Simulation summary

r2SCAN gives a neutral Hf-on-Sc antisite in Sc2HfB6 (P6/mmm) (27-atom cell, from the pure elements) an energy of formation of -0.53 eV. AM05 predicts that a Mg2Pb3S3Se2(11-20) slab (R3m) (8.1 Å thick) (remark: doubtful: the cells may differ in a second way, such as a distortion that only some of them made, so their differences needn't come from the stated change) has an electron affinity χ of 3.06 eV. rVV10 gives Al3GaGe4Se4 (Pm) (remark: doubtful: the gap is so narrow that the bands may be inverted) a hole conductivity effective mass (directional harmonic mean) of 0.122 m0. HSE06 gives a Zr2Ni2In(100) slab (Cmmm) (7.8 Å thick) an electronic density of states near the Fermi level (within about 0.2 eV) of 0.692 states/eV per atom.